crystal; symmetry; system; theory; result
MgZn3S4; P-43m; holes; HSE06+SOC; "Seebeck coefficient at 900 K (doping 1e+18 per cm³) 760 μV/K; Seebeck coefficient at 900 K (doping 1e+19 per cm³) 562 μV/K; Seebeck coefficient at 900 K (doping 1e+20 per cm³) 365 μV/K; Seebeck coefficient at 900 K (doping 1e+21 per cm³) 180 μV/K"
MgPt3(SO4)6; R3; -; r2SCAN; "rms displacement along one axis at 0 K (Mg) 0.054 Å; rms displacement along one axis at 0 K (Pt) 0.030 Å; rms displacement along one axis at 0 K (S) 0.041 Å; rms displacement along one axis at 0 K (O) 0.062 Å"
AgZn₂BO₄; I-42m, no. 121; temp. 300 K; r2SCAN; "median free path (heat carriers) 41 nm; median speed (heat carriers) 2.4 km/s; median lifetime (heat carriers) 16 ps"
InAl2Sb3; Cc; at 600 K; r2SCAN+rVV10; "cubic forces at classical thermal displacements percent of harmonic 25; four phonon percent of heat carrying phonons scattering 22; tunnelling percent of conductivity 2"